Computed values

When Ba$_2$H$_2$O$_2$ClBr (#156) is calculated with SevenNet-0 (machine-learned potential), the single-crystal elastic constant C44 is 7.48 GPa, the polycrystalline Poisson's ratio ν (Hill average) is 0.320, the aggregate compressional wave velocity V$_P$ is 3.156 km/s, the transverse acoustic velocity v$_T$ in polycrystalline form is 1.624 km/s and the Θ$_D$ (elastic) is 188.1 K.
We ran DFT-r2SCAN on Gd$_3$CoSn (#221) and found that its single-crystal elastic constant C44 is 31.44 GPa, its maximum local spin moment is 7.101 μ_B, its polycrystalline Poisson's ratio ν (Hill average) is 0.278, its aggregate compressional wave velocity V$_P$ is 3.468 km/s, its transverse acoustic velocity v$_T$ in polycrystalline form is 1.923 km/s and its Θ$_D$ (elastic) is 212.6 K.
When LaAu$_4$ (#139) is calculated with PET-OMAD-S (machine-learned potential), the single-crystal elastic constant C44 is 3.63 GPa, the polycrystalline Poisson's ratio ν (Hill average) is 0.453, the aggregate compressional wave velocity V$_P$ is 2.870 km/s, the transverse acoustic velocity v$_T$ in polycrystalline form is 0.838 km/s and the Θ$_D$ (elastic) is 102.9 K.
We ran PET-OMAD-S (machine-learned potential) on ordered In$_{0.75}$Ga$_{0.25}$P$_{0.25}$As$_{0.75}$ (#160) and found that its single-crystal elastic constant C44 is 24.01 GPa, its polycrystalline Poisson's ratio ν (Hill average) is 0.297, its theoretical Vickers hardness (H$_v$, empirical model) is 4.132 GPa, its aggregate compressional wave velocity V$_P$ is 4.226 km/s, its transverse acoustic velocity v$_T$ in polycrystalline form is 2.270 km/s and its Θ$_D$ (elastic) is 254.1 K.
We ran PET-OMat-S (machine-learned potential) on PtAuZn (#107) and found that its single-crystal elastic constant C44 is 50.17 GPa, its polycrystalline Poisson's ratio ν (Hill average) is 0.387, its aggregate compressional wave velocity V$_P$ is 3.521 km/s, its transverse acoustic velocity v$_T$ in polycrystalline form is 1.511 km/s and its Θ$_D$ (elastic) is 202.6 K.
When CuAlSiSe$_4$ (#82) is calculated with PET-MAD-S 1.6 (machine-learned potential), the single-crystal elastic constant C44 is 39.49 GPa, the polycrystalline Poisson's ratio ν (Hill average) is 0.256, the aggregate compressional wave velocity V$_P$ is 4.233 km/s, the transverse acoustic velocity v$_T$ in polycrystalline form is 2.423 km/s and the Θ$_D$ (elastic) is 280.5 K.
When CuGaSnTe4 (I-4) is calculated with MACE-MPA-0 (machine-learned potential), the single-crystal elastic constant C44 is 19.49 GPa, the polycrystalline Poisson's ratio ν (Hill average) is 0.271, the aggregate compressional wave velocity V$_P$ is 2.920 km/s, the transverse acoustic velocity v$_T$ in polycrystalline form is 1.636 km/s and the Θ$_D$ (elastic) is 170.7 K.
We ran MACE-MPA-0 (machine-learned potential) on TcAgF$_6$ (#148) and found that its single-crystal elastic constant C44 is 7.45 GPa, its polycrystalline Poisson's ratio ν (Hill average) is 0.294, its aggregate compressional wave velocity V$_P$ is 1.985 km/s, its transverse acoustic velocity v$_T$ in polycrystalline form is 1.073 km/s and its Θ$_D$ (elastic) is 138.0 K.
We ran PET-MAD-S 1.6 (machine-learned potential) on K$_4$TlF$_5$ (#79) and found that its single-crystal elastic constant C44 is 13.04 GPa, its polycrystalline Poisson's ratio ν (Hill average) is 0.281, its aggregate compressional wave velocity V$_P$ is 3.842 km/s, its transverse acoustic velocity v$_T$ in polycrystalline form is 2.121 km/s and its Θ$_D$ (elastic) is 261.6 K.
We ran PET-OMat-S (machine-learned potential) on CuGa3P2S2 (P-4m2) and found that its single-crystal elastic constant C44 is 53.57 GPa, its polycrystalline Poisson's ratio ν (Hill average) is 0.265, its aggregate compressional wave velocity V$_P$ is 5.592 km/s, its transverse acoustic velocity v$_T$ in polycrystalline form is 3.164 km/s and its Θ$_D$ (elastic) is 385.9 K.
When Zn$_6$S$_2$SeTe$_3$ (#156) is calculated with Stillinger-Weber (force field), the single-crystal elastic constant C44 is 27.62 GPa, the polycrystalline Poisson's ratio ν (Hill average) is 0.326, the aggregate compressional wave velocity V$_P$ is 5.134 km/s, the transverse acoustic velocity v$_T$ in polycrystalline form is 2.607 km/s and the Θ$_D$ (elastic) is 298.6 K.
We ran MACE-MPA-0 (machine-learned potential) on Rh$_2$CuInB (#123) and found that its single-crystal elastic constant C44 is 28.55 GPa, its polycrystalline Poisson's ratio ν (Hill average) is 0.352, its aggregate compressional wave velocity V$_P$ is 5.147 km/s, its transverse acoustic velocity v$_T$ in polycrystalline form is 2.461 km/s and its Θ$_D$ (elastic) is 343.8 K.
We ran PET-OMat-S (machine-learned potential) on CaSn$_2$ (#164) and found that its single-crystal elastic constant C44 is 22.28 GPa, its polycrystalline Poisson's ratio ν (Hill average) is 0.340, its aggregate compressional wave velocity V$_P$ is 3.541 km/s, its transverse acoustic velocity v$_T$ in polycrystalline form is 1.745 km/s and its Θ$_D$ (elastic) is 185.9 K.
When TaV4CN4 (P3m1) is calculated with SevenNet-0 (machine-learned potential), the single-crystal elastic constant C44 is 59.35 GPa, the polycrystalline Poisson's ratio ν (Hill average) is 0.353, the aggregate compressional wave velocity V$_P$ is 7.400 km/s, the transverse acoustic velocity v$_T$ in polycrystalline form is 3.528 km/s and the Θ$_D$ (elastic) is 560.6 K.
When Y$_3$CoAl$_3$Sn$_2$ (#189) is calculated with MACE-MPA-0 (machine-learned potential), the single-crystal elastic constant C44 is 71.71 GPa, the polycrystalline Poisson's ratio ν (Hill average) is 0.245, the aggregate compressional wave velocity V$_P$ is 5.087 km/s, the transverse acoustic velocity v$_T$ in polycrystalline form is 2.957 km/s and the Θ$_D$ (elastic) is 351.2 K.
When Hf$_2$ZrRh (#123) is calculated with PET-OMAD-S (machine-learned potential), the single-crystal elastic constant C44 is 64.26 GPa, the polycrystalline Poisson's ratio ν (Hill average) is 0.327, the aggregate compressional wave velocity V$_P$ is 3.895 km/s, the transverse acoustic velocity v$_T$ in polycrystalline form is 1.976 km/s and the Θ$_D$ (elastic) is 246.3 K.
We ran MACE-MPA-0 (machine-learned potential) on In$_3$NbTe$_2$ (#139) (remark: doubtful: it relaxed to a cell whose proportions differ from the given one's by over 8%) and found that its single-crystal elastic constant C44 is 7.72 GPa, its polycrystalline Poisson's ratio ν (Hill average) is 0.332, its aggregate compressional wave velocity V$_P$ is 3.057 km/s, its transverse acoustic velocity v$_T$ in polycrystalline form is 1.534 km/s and its Θ$_D$ (elastic) is 164.0 K.
When RuRh4Co5 (P4/mmm) is calculated with DFT-PBEsol (remark: doubtful: it relaxed to a cell whose proportions differ from the given one's by over 8%), the single-crystal elastic constant C44 is 129.2 GPa and the maximum local spin moment is 1.969 μ_B.
We ran EAM (force field) on PtAu$_2$Cu$_4$ (#139) (remark: doubtful: it relaxed to a cell whose proportions differ from the given one's by over 8%) and found that its single-crystal elastic constant C44 is 46.60 GPa, its polycrystalline Poisson's ratio ν (Hill average) is 0.377, its aggregate compressional wave velocity V$_P$ is 3.365 km/s, its transverse acoustic velocity v$_T$ in polycrystalline form is 1.494 km/s and its Θ$_D$ (elastic) is 204.1 K.
When Ga$_7$P$_3$As$_3$Sb (#160) is calculated with DFT-PBEsol, the single-crystal elastic constant C44 is 38.17 GPa, the polycrystalline Poisson's ratio ν (Hill average) is 0.252, the theoretical Vickers hardness (H$_v$, empirical model) is 6.347 GPa, the aggregate compressional wave velocity V$_P$ is 5.070 km/s, the transverse acoustic velocity v$_T$ in polycrystalline form is 2.921 km/s and the Θ$_D$ (elastic) is 342.9 K.
We ran SevenNet-0 (machine-learned potential) on TiTa2VC3 (R3m) (remark: doubtful: the cell is unstable against strain in DFT) and found that its single-crystal elastic constant C44 is 98.26 GPa, its polycrystalline Poisson's ratio ν (Hill average) is 0.290, its aggregate compressional wave velocity V$_P$ is 5.577 km/s, its transverse acoustic velocity v$_T$ in polycrystalline form is 3.033 km/s and its Θ$_D$ (elastic) is 442.4 K.
When Sb$_3$O$_4$Br (#123) is calculated with MACE-MPA-0 (machine-learned potential), the single-crystal elastic constant C44 is 7.52 GPa, the polycrystalline Poisson's ratio ν (Hill average) is 0.301, the aggregate compressional wave velocity V$_P$ is 3.642 km/s, the transverse acoustic velocity v$_T$ in polycrystalline form is 1.942 km/s and the Θ$_D$ (elastic) is 251.0 K.
When ordered WGe$_{0.2}$Si$_{0.8}$ (#123) is calculated with PET-MAD-S 1.6 (machine-learned potential), the single-crystal elastic constant C44 is 138.3 GPa, the polycrystalline Poisson's ratio ν (Hill average) is 0.348, the aggregate compressional wave velocity V$_P$ is 5.112 km/s, the transverse acoustic velocity v$_T$ in polycrystalline form is 2.470 km/s and the Θ$_D$ (elastic) is 341.4 K.
When ScAgAl (P-6m2) is calculated with MACE-MPA-0 (machine-learned potential), the single-crystal elastic constant C44 is 37.44 GPa, the polycrystalline Poisson's ratio ν (Hill average) is 0.253, the aggregate compressional wave velocity V$_P$ is 5.005 km/s, the transverse acoustic velocity v$_T$ in polycrystalline form is 2.879 km/s and the Θ$_D$ (elastic) is 355.2 K.